Calculated properties

PET-MAD-S 1.6 (machine-learned potential) run on CaPdSnGe (R3m) finished: mean atomic volume = 23.8 Å3/atom
DFT (PBEsol) run on Sc2InGa2N5 (P-1), P-1 configuration, 56% heteroatomic pairs (remark: doubtful) finished: directionally averaged hole effective mass (harmonic mean) = 0.834 mₑ
r2SCAN meta-GGA run on AuAlTiSe4 (I-4) finished: photon energy at which the absorption coefficient reaches 10 μm⁻¹ = 1.562 eV, 589 nm reflectivity = 38.22 %, n(589 nm) = 3.469, Im(ñ) at 589 nm = 1.577, n(193 nm) = 1.891, Im(ñ) at 193 nm = 1.438
r2SCAN-L run on NaBi2TaO6 (R3), R3 order with 50% unlike pairs (remark: doubtful: it includes the strain energy of another functional's geometry) finished: E − E(R3 order, 100% unlike pairs) = 24.60 meV atom⁻¹